Simulation summary

When W self-diffusion along the coincidence interface of W(001) with TiN(001) (matched at 8:9 surface cells, rotated by 45°, TiN strained by -0.2% and -0.2%) is calculated with r2SCAN (remark: this method missed its lab check; an idealized interface; may depend on the cell's width), the W self-interstitial Em ∥ [010] is 2.89 eV and the W self-interstitial Em ∥ [-100] is 2.89 eV.
When host-atom diffusion in bulk W is calculated with PBEsol (remark: the same calculation in r2SCAN missed its lab check; the path in the bulk is nearly flat, and its top is unsure), the migration barrier of the W self-interstitial is 0.00 eV.